First-principles data

interstitial H near the Al2O3/Si(001) interface, 6.3 Å into the amorphous Al2O3 from interface 1, the upper (001) face of Si against Al2O3, bonded to 1 O at charge +1, bonded to 2 Al at charge -1, Fermi level at the VBM of Si, against H2 molecules by r²SCAN (remark: one site in one model; its depth differs with its charge; not checked against measurements) → formation energy for a defect charge of -1 1.26 eV
cyclo[CH2CH2CH2CH2CH] on Al/Cu-terminated (001)-oriented η2-CuAl (axes chosen so that b < c < a) by RPBE//rev-vdW-DF2 (remark: the same calculation in rev-vdW-DF2 missed its lab check) → energy of formation from CH4(g) and H2(g) 4.59 eV
Ru(C6H6) adsorbate on the aluminum-terminated (100) face of RuAl already covered by 9.3 additional aluminum atoms per square nanometer, 1.07 nm² cell by RPBE//rev-vdW-DF2 (remark: the same calculation in rev-vdW-DF2 missed its lab check on clean surfaces) → E_f [reference phases: Ru(s), CH4(g), H2(g)] 6.10 eV, change in adsorption energy relative to the clean surface (positive = weaker binding) -0.71 eV
Sb on Si's site near the interface of SiO2 on Si(001) (model 3), 1.2 Å into the amorphous SiO2 from interface 2, at a site bonded to 4 O, Fermi level at the VBM of Si, against rhombohedral Sb and Si by HISS (remark: one site in one model; includes a wider rearrangement of the stack; not checked against measurements) → formation energy for a defect charge of -1 6.72 eV
Zr(CH3)2 adsorbed on Al-terminated D023-ZrAl3(110) by RPBE//rev-vdW-DF2 (remark: the same calculation in rev-vdW-DF2 missed its lab check) → E_f [reference phases: Zr(s), CH4(g), H2(g)] 0.77 eV
Zn_Hf point defect close to the interface of amorphous HfO2 on amorphous In3GaZn2O8, 2.0 Å into the amorphous HfO2 from interface 1, at a site bonded to 8 O, Fermi level at the VBM of amorphous In3GaZn2O8, against hcp Zn and hcp Hf by HISS (remark: one site in one model; a hybrid's energy for a metal is a doubtful reference; not checked against measurements) → formation energy for a defect charge of +1 8.12 eV
V_Ga near the HfO2/(0001)-oriented GaN interface, 6.1 Å into the GaN from interface 1, the Ga face, (0001), of GaN against HfO2, at a site bonded to 4 N, Fermi level at the VBM of GaN, against α-Ga by HISS (remark: one site in one model; a broken-symmetry spin state; a hybrid's energy for a metal is a doubtful reference; not checked against measurements) → formation energy for a defect charge of +1 6.70 eV
O interstitial in amorphous InGaZnO4 (cooling rate 3 K/ps), mean over 3 sites with 1 In + 1 Ga + 1 Zn around the defect's anion, Fermi level at the conduction band minimum, against ½O2 by HSE06 (remark: a learned potential made the glass; not checked against measurements, and a related check on crystals missed) → energy of formation for charge state -2 -1.11 eV
an O vacancy in amorphous Sn-Zn oxide (Sn:Zn = 1:1), mean over 3 sites with 1 Sn + 2 Zn around the O site, Fermi level at the conduction band minimum, against ½O2 by HSE06 (remark: a learned potential made the glass; not checked against measurements; some of its traps are shallow in r2SCAN, and may ionise in a larger cell) → energy of formation for charge state 0 2.89 eV
SiH2I* on Mo3Si(110) (Si-terminated) with 8.9 Cl per nm² pre-adsorbed, 1.35 nm² cell by r2SCAN+rVV10//rev-vdW-DF2 (remark: the same calculation in rev-vdW-DF2 missed its lab check on clean surfaces; the layer rearranges into a higher form than its reference, and a lower one may exist) → formation energy relative to SiH4(g), HI(g) and H2(g) -0.25 eV
Mo(CH2CHCHCH2) on Mo(110) with 8.0 preadsorbed O atoms per nm², 1.12 nm² cell by RPBE//rev-vdW-DF2 (remark: the same calculation in rev-vdW-DF2 missed its lab check on clean surfaces) → E_f [reference phases: Mo(s), CH4(g), H2(g)] 5.76 eV
Ni(CO) adsorbate on the silicon-terminated (111) face of NiSi2 already covered by 10.4 additional silicon atoms per square nanometer, 1.15 nm² cell by r2SCAN+rVV10//rev-vdW-DF2 (remark: the same calculation in rev-vdW-DF2 missed its lab check on clean surfaces) → energy of formation from Ni(s), CH4(g), H2O(g) and H2(g) 1.63 eV, change in adsorption energy relative to the clean surface (positive = weaker binding) 0.49 eV
CH2CH2I adsorbed on Ir(111) precovered with 1.9 hfac per nm², 1.61 nm² cell, hfac: hexafluoroacetylacetonate by RPBE//rev-vdW-DF2 (remark: the same calculation in rev-vdW-DF2 missed its lab check on clean surfaces) → formation energy relative to CH4(g), HI(g) and H2(g) 2.39 eV
Cu(CF3C(O)CC(CF3)O) adsorbed on Al/Cu-terminated θ-CuAl2(101) by RPBE//rev-vdW-DF2 (remark: the same calculation in rev-vdW-DF2 missed its lab check) → formation energy with Cu(s), H2O(g), CH4(g), HF(g) and H2(g) as reference species 11.25 eV
SiH3 adsorbed on (111)-oriented, Ni/Si-terminated NiSi after prior adsorption of 1.7 CH2CHCH2 per nm², 1.16 nm² cell by r2SCAN+rVV10//rev-vdW-DF2 (remark: the same calculation in rev-vdW-DF2 missed its lab check on clean surfaces) → energy of formation from SiH4(g) and H2(g) -0.96 eV, change in adsorption energy relative to the clean surface (positive = weaker binding) 0.02 eV
HCOO* on Ru(10-15) with C5H5 preadsorbed at 1.8 nm⁻², 1.69 nm² cell by rev-vdW-DF2 (remark: this method missed its lab check on clean surfaces) → formation energy relative to H2O(g), CH4(g) and H2(g) -0.11 eV
atomic O adsorbed on Ni-terminated δ-Ni2Si(100) (axes b < a < c) precovered with 15.3 Si per nm², 1.05 nm² cell by rev-vdW-DF2 (remark: this method missed its lab check on clean surfaces) → energy of formation from H2O(g) and H2(g) -1.42 eV, change in adsorption energy relative to the clean surface (positive = weaker binding) -1.15 eV
Zn_Al point defect close to the interface of amorphous Al2O3 on amorphous In3GaZn2O8, 0.3 Å into the amorphous In3GaZn2O8 from interface 1, at a site bonded to 5 O, Fermi level at the VBM of amorphous In3GaZn2O8, against hcp Zn and fcc Al by HISS (remark: one site in one model; a hybrid's energy for a metal is a doubtful reference; not checked against measurements) → formation energy for a defect charge of 0 5.87 eV, formation energy for a defect charge of -1 7.43 eV
CHCHCHC adsorbate on RuSi(110) in the CsCl structure, terminated by both Ru and Si, carrying 14.4 preadsorbed Si per nm², 0.97 nm² cell by rev-vdW-DF2 (remark: this method missed its lab check on clean surfaces; the surface itself rearranges) → energy of formation from CH4(g) and H2(g) 4.72 eV, change in adsorption energy relative to the clean surface (positive = weaker binding) -0.33 eV
Nb_Hf point defect close to the interface of amorphous HfO2 on amorphous SiO2, 0.2 Å into the amorphous HfO2 from interface 2, at a site bonded to 7 O, Fermi level at the VBM of amorphous HfO2, against bcc Nb and hcp Hf by HISS (remark: one site in one model; includes a wider rearrangement of the stack; not converged with the cell's size; a hybrid's energy for a metal is a doubtful reference; not checked against measurements) → formation energy for a defect charge of -3 17.79 eV, formation energy for a defect charge of -4 24.07 eV
N_O point defect close to the interface of amorphous Al2O3 on amorphous InGaZnO4, 2.7 Å into the amorphous InGaZnO4 from interface 2, at a site bonded to 1 Ga + 2 In + 1 Zn, Fermi level at the VBM of amorphous InGaZnO4, against N2 molecules and O2 molecules by r²SCAN (remark: one site in one model; not checked against measurements) → formation energy for a defect charge of 0 4.58 eV
a Si vacancy near the interface of Si4O5N2 on Si(001), 1.0 Å into the Si from interface 1, at a site bonded to 1 O + 3 Si, Fermi level at the VBM of Si, against Si by HISS (remark: one site in one model; its rebonding leaves an atom further out short of a bond; not checked against measurements) → formation energy for a defect charge of +2 3.01 eV
H_i near the SiO2/GaN interface, both polar faces of GaN, 1.8 Å into the amorphous SiO2 from interface 1, the Ga face, (0001), of GaN against SiO2, bonded to 1 O at charge +1, bonded to 1 Si at charge -1, Fermi level at the VBM of GaN, against H2 molecules by r²SCAN (remark: one site in one model; its depth differs with its charge; not checked against measurements) → formation energy for a defect charge of +1 -1.19 eV
Ta(CH3)2(NH)Cl2 adsorbed on N-terminated ε-TaN(10-11) by r2SCAN+rVV10//rev-vdW-DF2 (remark: the same calculation in rev-vdW-DF2 missed its lab check; some starts fell apart, so it may be short-lived) → formation energy with Ta(s), CH4(g), HCl(g), NH3(g) and H2(g) as reference species -5.06 eV